a-In-Ga-O (cation ratio In:Ga = 1:2), H atom (neighbours Ga at 1.52 Å (which has 3 O); nearest O at 2.22 and 2.63 Å) at an O vacancy holding one H (charge -1; as H on metal; the missing O was bonded to 2 In and 2 Ga; nearest metals In at 1.8 Å, Ga at 2.0 Å, In at 2.1 Å, Ga at 2.5 Å and Ga at 3.7 Å)
functional: HSE06 on r²SCAN geometries
remark: such values missed their lab check, which had only other elements; a learned potential made the glass; metals trap two of the electrons, and in HSE06 such forms are almost never as stable as charge +1
quadrupolar coupling C_Q(²H): 0.091 MHz
EFG asymmetry parameter η: 0.04

amorphous In-Ga-Zn oxide (In:Ga:Zn = 2:3:1), H atom (neighbours Ga at 1.61 Å (which has 3 O), In at 2.32 Å (5 O); nearest O at 2.54 and 2.80 Å) at an O vacancy holding two H (charge 0; as two H on metals; the missing O was bonded to 1 In and 2 Ga; nearest metals Ga at 1.8 Å, In at 2.2 Å, Ga at 2.4 Å, Ga at 3.4 Å and Ga at 3.8 Å)
functional: DFT (r2SCAN)
remark: such values missed their lab check, which had only other elements; a learned potential made the glass
quadrupolar coupling C_Q(²H): 0.070 MHz
EFG asymmetry parameter η: 0.25

a-Ga-Zn-O (cation ratio Ga:Zn = 5:1), H atom (of a hydroxyl; nearest O at 0.973 and 2.38 Å; its O has Ga at 1.99 Å (which has 5 O), Zn at 2.07 Å (5 O), Zn at 2.16 Å (3 O)) at interstitial H (charge -1; as a hydroxyl; nearest metals Zn at 2.5 Å, Ga at 2.5 Å, Zn at 2.6 Å, Ga at 2.8 Å and Ga at 3.0 Å)
functional: DFT (r2SCAN)
remark: such values missed their lab check, which had only other elements; a learned potential made the glass; metals trap two of the electrons
quadrupolar coupling C_Q(²H): 0.275 MHz
EFG asymmetry parameter η: 0.02

amorphous phase of In-Ga-Zn-O with 3:2:1 cation stoichiometry, H atom (neighbours In at 1.79 Å (which has 4 O); nearest O at 2.65 and 2.85 Å) at an O vacancy holding one H (charge -1; as H on metal; the missing O was bonded to 2 In, 1 Ga and 1 Zn; nearest metals Ga at 2.1 Å, In at 2.1 Å, Zn at 2.5 Å, In at 2.5 Å and In at 3.6 Å)
functional: DFT (r2SCAN)
remark: such values missed their lab check, which had only other elements; a learned potential made the glass; metals trap two of the electrons, and in HSE06 such forms are almost never as stable as charge +1; includes a lasting rearrangement of the glass
quadrupolar coupling C_Q(²H): 0.054 MHz
EFG asymmetry parameter η: 0.04

amorphous phase of In-Ga-Zn-O with 3:1:1 cation stoichiometry, H atom (of a hydroxyl; nearest O at 0.999 and 1.60 Å; its O has Zn at 1.91 Å (which has 5 O), In at 2.15 Å (6 O), In at 2.59 Å (6 O)) at interstitial H (charge -1; as a hydroxyl; nearest metals Zn at 2.3 Å, In at 2.4 Å, In at 2.5 Å, In at 3.0 Å and In at 3.2 Å)
functional: DFT (r2SCAN)
remark: such values missed their lab check, which had only other elements; a learned potential made the glass; it may ionize in a larger cell; metals trap two of the electrons, and in HSE06 such forms are almost never as stable as charge +1
quadrupolar coupling C_Q(²H): 0.189 MHz
EFG asymmetry parameter η: 0.08

a-Ga-Zn-O (cation ratio Ga:Zn = 1:1), H atom (neighbours Zn at 1.65 Å (which has 3 O), Zn at 1.70 Å (3 O); nearest O at 2.54 and 2.60 Å) at an O vacancy with one H 2.8 Å away (charge -1; as H on metal; the missing O was bonded to 2 Ga and 1 Zn; the metals nearest to the vacant site are Ga at 1.5 Å, Zn at 1.9 Å, Ga at 2.1 Å, Zn at 3.3 Å and Ga at 3.4 Å)
functional: DFT (r2SCAN)
remark: such values missed their lab check, which had only other elements; a learned potential made the glass; metals trap two of the electrons
quadrupolar coupling C_Q(²H): 0.066 MHz
EFG asymmetry parameter η: 0.30

amorphous In-Ga-Zn oxide (In:Ga:Zn = 3:1:2), H atom (neighbours Ga at 1.71 Å (which has 4 O), In at 1.97 Å (5 O); nearest O at 2.44 and 2.53 Å) at an O vacancy holding one H (charge +1; as H on metal; the missing O was bonded to 3 In and 1 Ga; nearest metals Ga at 1.9 Å, In at 2.2 Å, In at 2.3 Å, In at 2.7 Å and Zn at 3.0 Å)
functional: LAK on r²SCAN geometries
remark: such values missed their lab check, which had only other elements; a learned potential made the glass; the sign means little, as η is near 1
quadrupolar coupling C_Q(²H): -0.040 MHz
EFG asymmetry parameter η: 0.96

amorphous phase of In-Ga-Zn-O with 1:1:2 cation stoichiometry, H atom (neighbours Ga at 1.66 Å (which has 4 O), Zn at 1.78 Å (4 O); nearest O at 2.37 and 2.40 Å) at interstitial H (charge -1; as H on metal; nearest metals Ga at 1.7 Å, Zn at 1.8 Å, Zn at 2.3 Å, Ga at 2.4 Å and Ga at 3.5 Å)
functional: DFT (r2SCAN)
remark: such values missed their lab check, which had only other elements; a learned potential made the glass; usually not the lowest form at this charge
quadrupolar coupling C_Q(²H): 0.046 MHz
EFG asymmetry parameter η: 0.24

amorphous phase of In-Ga-Zn-O with 10:1:1 cation stoichiometry, H atom (neighbours In at 1.78 Å (which has 5 O); nearest O at 2.63 and 2.71 Å) at an O vacancy holding one H (charge -1; as H on metal; the missing O was bonded to 4 In; nearest metals In at 1.7 Å, In at 1.9 Å, In at 2.6 Å, In at 2.6 Å and In at 4.0 Å)
functional: HSE06 on r²SCAN geometries
remark: such values missed their lab check, which had only other elements; a learned potential made the glass; it may ionize in a larger cell; metals trap two of the electrons, and in HSE06 such forms are almost never as stable as charge +1
quadrupolar coupling C_Q(²H): 0.051 MHz
EFG asymmetry parameter η: 0.09

amorphous Ga-Zn oxide (Ga:Zn = 1:5), H atom (of a hydroxyl; nearest O at 0.971 and 2.36 Å; its O has Ga at 1.91 Å (which has 4 O), Zn at 2.08 Å (4 O), Zn at 2.18 Å (5 O)) at interstitial H (charge -1; as a hydroxyl; nearest metals Ga at 2.4 Å, Zn at 2.6 Å, Zn at 2.7 Å, Zn at 2.8 Å and Zn at 2.8 Å)
functional: LAK on r²SCAN geometries
remark: such values missed their lab check, which had only other elements; a learned potential made the glass; metals trap two of the electrons, and in HSE06 such forms are almost never as stable as charge +1; includes a lasting rearrangement of the glass
quadrupolar coupling C_Q(²H): 0.283 MHz
EFG asymmetry parameter η: 0.07

a-In-Zn-O (cation ratio In:Zn = 2:1), H atom (of a hydroxyl; nearest O at 0.989 and 1.77 Å; its O has In at 2.07 Å (which has 5 O), In at 2.15 Å (6 O)) at interstitial H (charge +1; as a hydroxyl; nearest metals Zn at 2.4 Å, In at 2.6 Å, In at 2.7 Å, In at 2.7 Å and Zn at 3.0 Å)
functional: DFT (r2SCAN)
remark: such values missed their lab check, which had only other elements; a learned potential made the glass; includes a lasting rearrangement of the glass
quadrupolar coupling C_Q(²H): 0.218 MHz
EFG asymmetry parameter η: 0.07

amorphous phase of In-Ga-Zn-O with 1:3:6 cation stoichiometry, H atom (neighbours Zn at 1.68 Å (which has 3 O), Ga at 1.89 Å (4 O); nearest O at 2.42 and 2.49 Å) at interstitial H (charge -1; as H on metal; nearest metals Zn at 1.7 Å, Ga at 1.9 Å, Ga at 2.8 Å, In at 2.8 Å and Zn at 2.9 Å)
functional: DFT (r2SCAN)
remark: such values missed their lab check, which had only other elements; a learned potential made the glass; usually not the lowest form at this charge
quadrupolar coupling C_Q(²H): 0.063 MHz
EFG asymmetry parameter η: 0.04